r2SCAN meta-GGA run on CuLa4 (space group I4/m, No. 87) finished: real dielectric function ε_1(633 nm) = -11, ε″(633 nm) = 24
r2SCAN meta-GGA run on AgCIrSr2 (space group P4/mmm, No. 123) finished: real dielectric function ε_1(633 nm) = 0.35, ε″(633 nm) = 12
r2SCAN+rVV10 run on S4TaW (space group Cmm2, No. 35) finished: real dielectric function ε_1(633 nm) = 9.6, ε″(633 nm) = 0.44
r2SCAN meta-GGA run on SrAg2Au10 (space group Fmmm) finished: real dielectric function ε_1(633 nm) = -12, ε″(633 nm) = 9.0